| Formula | Symmetry | System | Method | Remark | Result |
|---|---|---|---|---|---|
| OH-terminated α-quartz SiO₂(0001) with 9.7 OH nm⁻² as geminal silanols | - | surface O atom (bonded to Si, and to O of the adsorbate; 1.8 Å below the adsorbate-free surface's top heavy atom) beside adsorbed atomic O, coverage 0.70 per nm² | r2SCAN ΔSCF on r2SCAN+rVV10 geometries | its lab check passed, but had no case like this; at best metastable, as a reacted form is lower; a bond of the surface opens | initial-state part of the O 1s shift (relative to the substrate's own line) 1.36 eV |
| La₁₁Ni₄In₉ | Cmmm, no. 65 | r2SCAN structure, axes c < a < b | LAK | - | product ρλ of resistivity and mean free path (constant mean free path, along a) 70.3 ×10⁻¹⁶ Ω m²; product ρλ of resistivity and mean free path (constant mean free path, along b) 57.2 ×10⁻¹⁶ Ω m²; product ρλ of resistivity and mean free path (constant mean free path, along c) 16.4 ×10⁻¹⁶ Ω m²; product ρλ of resistivity and mean free path (constant mean free path, from the conductivity's mean over directions) 32.4 ×10⁻¹⁶ Ω m² |
| Al–Cp bond cleavage in CpAl(N(CH₃)₂)2* yielding Al(N(CH₃)₂)2* and surface-bound Cp on the Al/Ni termination of NiAl(110) | - | - | harmonic transition-state theory on r2SCAN+rVV10//rev-vdW-DF2 | the same calculation in rev-vdW-DF2 missed its lab check on barriers | log10 of the forward rate constant in s⁻¹ (200 °C) 5.6; log10 of the forward rate constant in s⁻¹ (300 °C) 7.0; log10 of the forward rate constant in s⁻¹ (400 °C) 8.0; log10 of the backward rate constant in s⁻¹ (300 °C, per site at unit coverages) 3.7; log10 of the reaction probability per collision from the gas (300 °C) 0.0 |
| wurtzite GaN containing 16.7 at.% scandium relative to total cations | - | stress-free, one quasi-random Ga40Sc8N48 cell, single domain | r2SCAN+rVV10 | - | clamped-ion piezoelectric constant e33 -0.89 C/m²; internal-strain part of the piezoelectric constant e33 2.10 C/m²; clamped-ion elastic constant C33 408 GPa |
| InGaZnO₄ in a low-density amorphous state at 5.24 g/cm³ | - | O atom (bonded to 4 In at 2.06 to 2.64 Å), defect-free, quenched sample 3 | HSE06 on r2SCAN geometries | such values missed their lab check; a learned potential made the glass | quadrupole coupling C_Q of ¹⁷O 2.71 MHz |
| the gas-phase dissociative ionization e⁻ + SiH3(nBu) → SiH2(nBu)⁺ + H + 2 e⁻ | - | - | B2GP-PLYP-D3(BJ)//ωB97X-D3(BJ) | not checked against measurements | thermochemical threshold energy at 0 K 10.49 eV |
| polar o-Hf₀.₅Zr₀.₅O₂ with 3.12% of the cations replaced by Ti | - | stress-free, one quasi-random Zr16Hf15TiO64 cell, lowest unconstrained path found for polarization reversal in 32 formula units | HSE06 on r2SCAN+rVV10 geometries | - | calculated band gap (at the transition state) 5.04 eV |
| CH₃CH₂NHCH₃(ads) on Ru(0001) | - | - | rev-vdW-DF2 | - | shortest bond from adsorbate N to surface Ru 2.25 Å; C-C bond length within the adsorbate 1.51 Å; longest C-N bond length within the adsorbate 1.49 Å |
| A15 Nb₃Os | Pm3̄n, no. 223 | r2SCAN structure | PBEsol + Boltzmann transport with a constant mean free path | not checked against measurements | transverse orbital magnetoresistance Δρ/ρ (averaged over three axes, with field times mean free path at 100 T nm) 1.5 %; transverse orbital magnetoresistance Δρ/ρ (averaged over three axes, with field times mean free path at 1000 T nm) 51 %; longitudinal orbital magnetoresistance Δρ/ρ (averaged over three axes, with field times mean free path at 100 T nm) 0.82 %; longitudinal orbital magnetoresistance Δρ/ρ (averaged over three axes, with field times mean free path at 1000 T nm) 17 % |
| 5-atom tungsten nucleus on clean θ-TaN(0001) (Ta-terminated) | - | unreacted with the surface | RPBE | the same calculation in r2SCAN+rVV10 missed its lab check; a larger cell may hold a lower, longer shape | energy of the heaped or upright form less the flat-lying form 1.08 eV |
| wurtzite AlN | P63mc | Mg on Al's site, in its lowest form at each charge | hybrid DFT (HSE06) | not checked against measurements | lowest principal value of the elastic dipole (positive if it expands the crystal) (charge 0) 2.9 eV; middle principal value of the elastic dipole (positive if it expands the crystal) (charge 0) 9.6 eV; highest principal value of the elastic dipole (positive if it expands the crystal) (charge 0) 9.6 eV |
| x = 1.75 composition of a-SiOₓ modeled by Si₄₀O₇₀ | - | reaction Si-O + NH3 → Si-NH2 + H-O of one molecule with one Si-O bond, at one 1.61 Å bond picked as typical, with the attacked Si bonded to 4 O, and the leaving O to 2 Si at an angle of 142° to the bond | r2SCAN+rVV10 | the glass is a bond-switching model; rough, as the saddle's unstable mode wasn't resolved | zero-point correction to the transition-state energy (relative to the free gas and the empty glass) 0.03 eV |
| interstitial Ag in amorphous As₂Se₃ | - | charge +1, mean over cells | r2SCAN+rVV10 on r2SCAN geometries | the same calculation in r2SCAN missed its lab check; a learned potential made the glass; the guest binds to a flaw of the glass in some cells | barrier to migrate 10 Å from its lowest site 0.61 eV |
| SiH₂Cl₂ on clean anatase TiO₂(101) | - | coverage 0.86 per nm², intact | HSE06-D3//r2SCAN+rVV10 | not checked against measurements; at best metastable, as a reacted form is lower in r2SCAN+rVV10 | adsorption energy (negative if bound) -0.85 eV |
| Hf(NEtMe)4 adsorbed on bare TiN(100) | - | coverage 0.56 per nm², intact | vdW-DF2 | - | shortest bond from adsorbate Hf to surface N 2.38 Å |
| substitutional Sc on the Al site at the Σ5 (310)[001] symmetric tilt grain boundary in L1₂-ordered Al₃Sc | - | one antisite atom per 1.06 nm² | DFT (r2SCAN) | not checked against measurements | Rice-Wang change in the work of separation per antisite atom (negative if embrittling) (antisite atom at its most stable site on either fracture surface) 0.16 eV; change in the work of separation per area (antisite atom at its most stable site on either fracture surface) 0.02 J/m²; free-surface segregation energy from a substitutional site in bulk Al3Sc (negative if bound) (antisite atom at its most stable site on either fracture surface) -1.12 eV |
| reaction Cu(hfac)2* → Cu(CF3C(O)CC(CF3)O)(hfac)* + H* on Al-terminated θ-CuAl2(001) precovered with 2.7 CH3 per nm² | - | 1.83 nm² cell, hfac: hexafluoroacetylacetonate | harmonic transition-state theory on RPBE//rev-vdW-DF2 | the surface itself rearranges; it may split as it lands; the barrier may be too high, as the path starts above the reactants' lowest state; may be too fast, as any rise to the separated fragments isn't counted | log10 of the forward rate constant in s⁻¹ (200 °C) -14.2; log10 of the forward rate constant in s⁻¹ (300 °C) -9.4; log10 of the forward rate constant in s⁻¹ (400 °C) -6.0 |
| C vacancy near the interface of SiO2 on 4H-SiC(11-20) | - | 6.8 Å into the 4H-SiC from interface 2, at a site bonded to 4 Si | TASK | one site in one model; the same calculation in HSE06 missed its lab check | effective correlation energy U (charge +1) 0.04 eV; effective correlation energy U (charge 0) 1.28 eV; effective correlation energy U (charge -1) -0.28 eV |
| gaseous Rh(OAc)3 | - | name: tris(acetato)rhodium | r2SCAN-D4//ωB97X-D3(BJ) | not checked against measurements | vertical ionization energy 8.33 eV; adiabatic ionization energy 8.22 eV; vertical electron affinity 0.17 eV; adiabatic electron affinity 1.65 eV; anion vertical detachment energy 3.21 eV |
| D022 TaNi₃ | I4/mmm, no. 139 | r2SCAN structure | r2SCAN + Boltzmann transport with a constant mean free path | not checked against measurements | transverse orbital magnetoresistance Δρ/ρ (averaged over three axes, with field times mean free path at 100 T nm) 0.17 %; transverse orbital magnetoresistance Δρ/ρ (averaged over three axes, with field times mean free path at 1000 T nm) 11 %; longitudinal orbital magnetoresistance Δρ/ρ (averaged over three axes, with field times mean free path at 100 T nm) 0.16 %; longitudinal orbital magnetoresistance Δρ/ρ (averaged over three axes, with field times mean free path at 1000 T nm) 11 % |
| amorphous mixed oxide of indium, gallium and zinc in the atomic proportions 1:3:2 | - | O atom (bonded to 2 Ga and 2 Zn at 1.95 to 2.05 Å), defect-free, quenched sample 1 | LAK on r2SCAN geometries | such values missed their lab check; a learned potential made the glass | quadrupole coupling C_Q of ¹⁷O -2.15 MHz |
| two-atom system of uncharged B and Ba in free space | - | lowest electronic state found, relative to the separate atoms | scalar-relativistic Hartree-Fock | not checked against measurements | interaction energy (0.15 Å apart) 9164.4 eV; interaction energy (0.2 Å apart) 5318.7 eV; interaction energy (0.25 Å apart) 3303.9 eV; interaction energy (0.3 Å apart) 2181.8 eV; interaction energy (0.35 Å apart) 1524.2 eV; interaction energy (0.4 Å apart) 1110.8 eV |
| 4H-SiC | P63mc | interstitial Na, 4H polytype, charge +1, no free-carrier scattering, 1e20 defects/cm³, averaged over directions | HSE06 (partly with r2SCAN force constants) + T-matrix and Boltzmann transport | the same calculation in r2SCAN missed its lab check on dopants that give free carriers; the defect's scattering is probably a little low; from a small supercell, whose images affect the defect strongly | lattice thermal conductivity at 300 K (with only the defect's force-constant change, as if it had no mass) 350 W/(m K) |
| reaction SiHI2* → SiI2* + H* on Si-terminated ZrSi2(021) (axes c < a < b) | - | - | r2SCAN+rVV10//rev-vdW-DF2 | the same calculation in rev-vdW-DF2 missed its lab check | activation barrier from the adsorbed reactant 0.57 eV |
| interstitial H in amorphous Ga-Zn-O with an Ga/Zn atomic ratio of 5/1 | - | 174-atom sample no. 6 | HSE06 + transition-state theory with r2SCAN prefactors | a learned potential made the glass; the activation energy is too high, to judge by measurements | log10 of the defect's diffusivity in cm²/s (charge +1, at 100 °C) -25.3; log10 of the defect's diffusivity in cm²/s (charge +1, at 200 °C) -20.0; log10 of the defect's diffusivity in cm²/s (charge +1, at 300 °C) -16.5; log10 of the defect's diffusivity in cm²/s (charge +1, at 400 °C) -14.0 |
| monoclinic HfO₂ | P2₁/c, no. 14 | C on the O site, on the O site with 3 Hf neighbours at a mean 2.08 Å, net spin 1 μB at charge +1 and 0 μB at charge 0, in a metastable form at charge 0 | DFT (r2SCAN) | it has rearranged away from the named sites; one charge is never the lowest (negative U) | mass-weighted displacement ΔQ between the charge states (+1/0) 4.96 amu^½ Å; largest displacement of an atom between the charge states (+1/0) 0.48 Å |
| wurtzite GaN with 33.3% Sc on the cation sublattice, the Sc atoms filling neighboring basal planes in turn | - | stress-free, Ga32Sc16N48 cell | HSE06 on r2SCAN+rVV10 geometries | this method missed its lab check | calculated band gap (counting any defect levels) 3.61 eV |
| a-SiO₂ on a-InGaZnO₄ (model 2) | - | In atom (bonded to 6 O at 2.09 to 2.42 Å; 6.1 Å into the amorphous InGaZnO4 from the interface) in a stack | r2SCAN ΔSCF on HSE06 geometries | atoms' shifts narrowly missed their lab check; one small model of the interface | core-level In 3d binding-energy shift (relative to the mean line inside the amorphous InGaZnO4) 0.42 eV |
| NH₂ adsorbed on the bare (110) facet of W | - | coverage 0.88 per nm², intact | r2SCAN+rVV10 | this method missed its lab check; at best metastable, as a reacted form is lower in r2SCAN+rVV10 | adsorption energy (negative if bound) -3.91 eV |
| zinc blende Al0.75Sc0.25N with Lu on 4.17% of the cation sites | - | stress-free, one quasi-random Al34Sc12Lu2N48 cell | r2SCAN+rVV10 | - | volume per cation site 23.09 Å³ |
| NH₂/OH/NH-terminated amorphous Si₂N₂O (1.7, 3.4 and 3.4 groups/nm², respectively) | - | reaction N-H* + SiHCl3 → N-SiHCl2* + HCl, 1.18 nm² cell, gas at 10 Pa | transition-state theory on optB88-vdW//r2SCAN+rVV10 | r2SCAN+rVV10 missed its lab check on sticking probabilities; includes a surface proton's move; its edge-sharing tetrahedra may be unusually reactive; one patch of a glass that a learned potential made; the slab has a lower form; with estimated vibrations | log10 of the rate constant of the reaction from the adsorbed state in s⁻¹ (250 °C) 8.7 |
| Ir(CH₂CHCH₂)₂* dissociation to Ir(CH₂CHCH₂)(CH₂CCH₂)* + H* on Si-terminated IrSi(011) (cell axes ordered b < a < c) | - | - | optB88-vdW//rev-vdW-DF2 | the same calculation in rev-vdW-DF2 missed its lab check | activation barrier from the adsorbed reactant 1.04 eV |